compound	space group	case	method	remark	γ_surf [J/m2]	observed
monoclinic In1 N4 Sc1 Y2(010)	C2/m, no. 12	6.7 Å slab	SevenNet-l3i5 (machine-learned potential)	-	1.76	-
InAlN2	P3m1	(11-20) surface, 9.8 Å film	PBEsol+D3	doubtful: it includes the strain energy of another functional's geometry	1.82	-
trigonal Al1 Ga2 P1 Sb2(11-20)	P3m1, no. 156	4.2 Å slab	GGA-PBEsol	-	0.47	-
α-quartz silica(0001)	P3_121, no. 152	12.7 Å slab	r2SCAN meta-GGA	doubtful: it includes the strain energy of another functional's geometry	2.58	SiO2 (quartz, P3121): mean surface energy = 0.78 J/m² (powder)
rhombohedral Al1 Cu1(10-10)	R-3m, no. 166	7.1 Å slab	AM05	doubtful: it includes the strain energy of another functional's geometry	1.36	-
cubic CdO (cadmium oxide)	Fm-3m, no. 225	(001) facet, 16.3 Å slab	PW91	doubtful: it includes the strain energy of another functional's geometry	0.56	CdO (Fm-3m): mean surface energy = 0.5 J/m² (rough surface enthalpy from heat of dissolution of powder, heat of solution calorimetry)
monoclinic Al2 Cd1 Sb4 Sn1(010)	Cm, no. 8	9.0 Å slab	GGA-PBEsol	-	0.50	-
orthorhombic Na2SeO4 (sodium selenate)	Fddd, no. 70	(010) facet, 10.4 Å slab	vdW-DF-cx	doubtful: it includes the strain energy of another functional's geometry	0.56	-
Zr2CN	R-3m	(10-10) surface, 4.7 Å film	PET-OMat-S (machine-learned potential)	-	2.86	-
monoclinic Pb6 S5 Se1(010)	C2/m, no. 12	6.4 Å slab	PET-OMat-S (machine-learned potential)	-	0.57	-
tetragonal Pd1 Si2 Sr1 Zn1(100)	I-4m2, no. 119	6.4 Å slab	GGA-PBE	-	1.00	-
tetragonal Mg2 Zn1(101)	I4/mmm, no. 139	12.4 Å slab	PET-OMAD-S (machine-learned potential)	-	0.89	-
tetragonal CaWO4 (calcium tungstate)	I4_1/a, no. 88	(001) facet, 11.5 Å slab	PET-OMAD-S (machine-learned potential)	-	0.48	-
rhombohedral Sb2 Si1 Zn1(11-20)	R3m, no. 160	10.7 Å slab	PET-OMat-S (machine-learned potential)	-	0.39	-
ZrTiGe2Si2	C2	(100) surface, 4.4 Å film	GGA-PBE	doubtful: it includes the strain energy of another functional's geometry	1.25	-
orthorhombic C1 Li1(010)	Immm, no. 71	4.8 Å slab	r2SCAN meta-GGA	doubtful: it includes the strain energy of another functional's geometry	0.86	-
trigonal ordered Cd0.5Hg0.5S(11-20)	P3m1, no. 156	8.4 Å slab	SevenNet-0 (machine-learned potential)	-	0.21	-
tetragonal ordered Ga0.5Al0.5N(110)	P4/mmm, no. 123	18.6 Å slab	GGA-PBEsol	-	1.22	-
Cd4ZnS3Se2	Imm2	(100) surface, 6.2 Å film	optB86b-vdW	doubtful: it includes the strain energy of another functional's geometry	0.51	-
monoclinic ordered GeS0.5Te0.5(010)	Cm, no. 8	13.9 Å slab	PET-MAD-S 1.6 (machine-learned potential)	-	0.33	-
zinc blende indium phosphide(110)	F-43m, no. 216	4.2 Å slab	GGA-PBE	-	0.47	surface energy = 0.86 J/m² ((110) face, fracture surface energy)
zinc blende gallium nitride(110)	F-43m, no. 216	11.1 Å slab	PBE+D3(BJ)	doubtful: it includes the strain energy of another functional's geometry	2.13	-
hexagonal Mo1 N2 V1(11-20)	P6_3/mmc, no. 194	4.2 Å slab	GGA-PBE	doubtful: it includes the strain energy of another functional's geometry	2.68	-
rhombohedral Ga2 N1 P1(11-20)	R3m, no. 160	3.6 Å slab	PET-OMat-S (machine-learned potential)	-	0.36	-